DFT results

* C on Ga's site near the interface of SiO2 on the polar faces of GaN, 3.7 Å into the GaN from interface 1, the Ga face, (0001), of GaN against SiO2: HSE06 hybrid DFT (remark: one site in one model; this method missed its lab check) transition level above valence band of GaN (+2/+1) 0.36 eV, transition level above valence band of GaN (+1/0) 2.71 eV, transition level above valence band of GaN (0/-1) 3.14 eV
* N vacancy close to the Si3N4/GaN interface for the two polar orientations of GaN, 1.4 Å deep in GaN, interface 1, Ga-face (0001) GaN/Si3N4: HISS (remark: one site in one model; a metastable level in HSE06; the same calculation in HSE06 missed its lab check) transition level above valence band of GaN (+3/+2) 0.94 eV, transition level above valence band of GaN (+2/+1) 0.78 eV
* Ga dangling bond (backed by three N) with Ge in place of the Ga near the interface of HfO2 on GaN(0001), 0.7 Å deep in GaN, interface 1, Ga-face (0001) GaN/HfO2: r2SCAN meta-GGA (remark: one site in one model; the same calculation in HSE06 missed its lab check) transition level above valence band of GaN (+2/+1) 0.61 eV, transition level above valence band of GaN (+1/0) 1.09 eV
* V_N–H complex near the Al2O3/GaN(0001) interface, 0.9 Å deep in GaN, interface 2, N-face (000-1) GaN/Al2O3: TASK (remark: one site in one model; the passivant doesn't stay bonded at the defect; an unsure charge correction; the same calculation in HSE06 missed its lab check) transition level above valence band of GaN (+4/+2) 0.27 eV, transition level above valence band of GaN (+2/0) 2.21 eV